Calculated properties

r2SCAN+rVV10 predicts that Co substituting for Cu in CuSiO3 in P21/m (1 in 6) (remark: not the ground state) has a total magnetic moment per cell of 8 μB and a largest on-site spin moment of 2.688 μB.

rVV10 predicts that a substitutional Cr impurity at the Ga site (Cr_Ga) (site 1 of 2) in 3R-gallium(II) selenide (1-in-14 replacement) has a total magnetic moment per cell of 3 μB and a largest on-site spin moment of 2.859 μB.

r²SCAN gives Zn substituting for N in CuBC4N4 in P-43m (1 in 16) a total magnetic moment per cell of 1 μB and a largest on-site spin moment of 0.751 μB.

r²SCAN predicts that a neutral Ga monovacancy (V_Ga) (site 1 of 2) in Ga3AlB4N8 in Cm (supercell of 32 atoms) has a total magnetic moment per cell of 3 μB and a largest on-site spin moment of 0.539 μB.

r2SCAN+rVV10 gives a substitutional Ga impurity at the Pb site (Ga_Pb) in Pb2Ti3O8 in P-1 (1-in-4 replacement) a total magnetic moment per cell of 1 μB and a largest on-site spin moment of 0.359 μB.

r²SCAN gives a neutral F monovacancy (V_F) in PdAg2F6 in P-31m (supercell of 27 atoms) a total magnetic moment per cell of 1 μB and a largest on-site spin moment of 0.539 μB.

rVV10 predicts that a substitutional In impurity at the Cu site (In_Cu) (site 1 of 2) in Cu2ZnSnO4 in Pmm2 (1-in-8 replacement) has a total magnetic moment per cell of 0.022 μB and a largest on-site spin moment of 0.506 μB.

r2SCAN+D3(BJ) gives a substitutional Ag impurity at the Si site (Ag_Si) (site 1 of 2) in silicon diselenide in P21/c (dopant: Ag, 6.25%) a total magnetic moment per cell of 1 μB and a largest on-site spin moment of 0.178 μB.

GGA-PBEsol gives a neutral Se monovacancy (V_Se) (site 2 of 2) in yttrium sesquiselenide in C2/m (supercell of 30 atoms) (remark: doubtful: the moment doesn't fit the electron count, so bands are partly filled on this k-mesh) a total magnetic moment per cell of 1.231 μB and a largest on-site spin moment of 0.078 μB.

r²SCAN predicts that a neutral Ca monovacancy (V_Ca) (site 2 of 2) in BaCa4Te5 in C2/m (supercell of 30 atoms) (remark: doubtful: the moment doesn't fit the electron count, so bands are partly filled on this k-mesh) has a total magnetic moment per cell of 1.247 μB and a largest on-site spin moment of 0.125 μB.

r²SCAN predicts that a substitutional Ba impurity at the Nb site (Ba_Nb) in ilmenite-type LN in R-3 (1-in-8 replacement) has a total magnetic moment per cell of 3 μB and a largest on-site spin moment of 0.571 μB.

GGA-PBEsol predicts that a neutral Sb vacancy (site 2 of 4) in InAl4AsSb4 in R3m (70-atom cell) (remark: doubtful) has a total magnetic moment per cell of 0.427 μB and a largest on-site spin moment of 0.043 μB.

MGGAC predicts that a substitutional Ti impurity at the Sc site (Ti_Sc) in Y2ScAlO6 in R-3 (1-in-4 replacement) has a total magnetic moment per cell of 1.009 μB and a largest on-site spin moment of 0.832 μB.

GGA-PBEsol predicts that a substitutional Be impurity at the Bi site (Be_Bi) in Ba2BiTaO6 in R-3 (1-in-4 replacement) (remark: doubtful) has a total magnetic moment per cell of 0.392 μB and a largest on-site spin moment of 0.020 μB.

r²SCAN gives Si substituting for Ti in Ti3InN in Pm-3m (1 in 24) (remark: doubtful: the moment doesn't fit the electron count, so bands are partly filled on this k-mesh) a total magnetic moment per cell of 7.336 μB and a largest on-site spin moment of 0.489 μB.

DSH gives a neutral Au monovacancy (V_Au) in Cs3KAu2P2 in Pm (supercell of 32 atoms) a total magnetic moment per cell of 1 μB and a largest on-site spin moment of 0.209 μB.

mTASK predicts that a substitutional Ru impurity at the Ag site (Ru_Ag) in delafossite silver indium oxide (1-in-7 replacement) has a total magnetic moment per cell of 3.074 μB and a largest on-site spin moment of 2.484 μB.

LDA gives a substitutional Cu impurity at the Zn site (Cu_Zn) in CdSnZnO3 in P21/m (1-in-4 replacement) a total magnetic moment per cell of 1 μB and a largest on-site spin moment of 0.533 μB.

r²SCAN gives a neutral Sb-on-S antisite in SbSBr in C2/m (36-atom cell) a total magnetic moment per cell of 1 μB and a largest on-site spin moment of 0.229 μB.

GGA-PBEsol gives Co substituting for Ge in alpha-GeTe in R3m (1 in 16) (remark: doubtful: the moment doesn't fit the electron count, so bands are partly filled on this k-mesh) a total magnetic moment per cell of 1.75 μB and a largest on-site spin moment of 1.348 μB.

AM05 predicts that Nb substituting for Mg (3-fold site) in Mg3BN3 in P63/mmc (1 in 24) (remark: doubtful: the moment doesn't fit the electron count, so bands are partly filled on this k-mesh) has a total magnetic moment per cell of 2.002 μB and a largest on-site spin moment of 1.194 μB.

DD-r2SCANH gives a substitutional Ga impurity at the Mg site (Ga_Mg) in magnesia in Fm-3m (dopant: Ga, 3.7%) (remark: doubtful) a total magnetic moment per cell of 1 μB and a largest on-site spin moment of 0.440 μB.

r2SCAN+rVV10 predicts that a substitutional K impurity at the Ba site (K_Ba) (10-fold site) in Ba2V3O9 in P21 (1-in-4 replacement) has a total magnetic moment per cell of 1 μB and a largest on-site spin moment of 0.619 μB.

GGA-PBEsol predicts that a substitutional Nb impurity at the vanadium site (Nb_V) in Y2VO5 in C2/c (1-in-4 replacement) has a total magnetic moment per cell of 4 μB and a largest on-site spin moment of 1.139 μB.